First-principles data

When TiZr2HfSe8 (space group P-42m, No. 111) is calculated with r²SCAN (remark: doubtful), the mean electron effective mass is 1.53 electron masses.

We ran GGA-PBEsol on GeSi5C6 (space group P3m1, No. 156) and found that its mean electron effective mass is 0.43 electron masses.

When InAlS3 (space group P63/mmc) is calculated with GGA-PBE, the mean electron effective mass is 0.15 electron masses.

When Pt2TiHfS8 (space group C2/m, No. 12) is calculated with TASK, the mean electron effective mass is 0.49 electron masses.

As measured, C (diamond, Fd-3m) at ambient pressure has an electron mass of 0.386 m_e (single crystal, conductivity, time-resolved cyclotron resonance). We ran SCC-DFTB (tight binding) on C (space group Fd-3m) (at 2 GPa) and found that its mean electron effective mass is 0.37 electron masses.

We ran r²SCAN on Cd4SeTe3 (space group Pmm2) (-1.5% biaxial strain in the (100) plane) and found that its mean electron effective mass is 0.09 electron masses.

When Ti2PbBaO6 (space group I4mm, No. 107) is calculated with GGA-PBEsol (remark: doubtful), the mean electron effective mass is 0.67 electron masses.

As measured, BaTiO3 (P4mm) has an electron mass of 6.5 m_e (n-type). We ran TPSS on cubic barium titanate (space group Pm-3m, No. 221) (-2.4% uniaxial strain along [110]) (remark: doubtful: the result may have an error that comes from the set-up or the analysis) and found that its mean electron effective mass is 0.58 electron masses.

We ran mBJ on yttrium niobate (YNbO4) (space group Cmmm, No. 65) and found that its mean electron effective mass is 1.02 electron masses.

We ran PW91 on NbTaLi2O6 (space group C2, No. 5) (+2% uniaxial strain along [001]) (remark: doubtful) and found that its mean electron effective mass is 2.92 electron masses.

We ran WC on lanthanum lutetium oxide (LaLuO3) (space group P3m1, No. 156) and found that its mean electron effective mass is 1.15 electron masses.

We ran LDA on Al2GaScN4 (space group P3m1, No. 156) and found that its mean electron effective mass is 0.84 electron masses.